With PET-OMAD-S (machine-learned potential), we obtain for the (11-20) trigonal B3P2Sb surface (space group No. 156) (slab thickness = 10.2 Å) a surface energy of 1.3 J/m2.